Calculated properties

Within one-shot HSE06 on r²SCAN+rVV10 orbitals and geometries, a free-standing (011) film of 8 cation layers cut from antipolar orthorhombic (Pbca) Hf0.5Zr0.5O2 (indexed on a 10.0 × 5.2 × 5.1 Å cell, Hf and Zr in alternate planes, with 3 H2O taken up on each face per 73 Å² cell) (remark: not checked against measurements) is found to have an excess energy over the bulk monoclinic (P21/c) polymorph and free H2O molecules at 0 K of 192.7 meV per cation and an energy of the uncleaved crystal above the bulk monoclinic phase (space group P21/c) of 54.8 meV per cation. an unsupported 8-cation-layer HfO2 (011) slab cleaved from the centrosymmetric orthorhombic Pbcn phase (indexed on a 4.9 × 5.7 × 5.2 Å cell, with 2 H2O taken up on each face per 38 Å² cell) was studied in one-shot HSE06 on r²SCAN+rVV10 orbitals and geometries (remark: not checked against measurements), where its excess energy over the bulk monoclinic (P21/c) polymorph and free H2O molecules at 0 K equals 180.9 meV per cation and its energy of the uncleaved crystal above the bulk monoclinic phase (space group P21/c) equals 65.4 meV per cation. a freestanding (210)-oriented antipolar Pbca ZrO2 thin film with a thickness of 8 cation layers (indexed on a 10.1 × 5.3 × 5.1 Å cell, with 6 H2O taken up on each face per 74 Å² cell) was studied in r²SCAN on r²SCAN+rVV10 geometries (remark: not checked against measurements), where its excess energy over the bulk monoclinic (P21/c) polymorph and free H2O molecules at 0 K equals -56.6 meV per cation and its energy of the uncleaved crystal above the bulk monoclinic phase (space group P21/c) equals 39.8 meV per cation.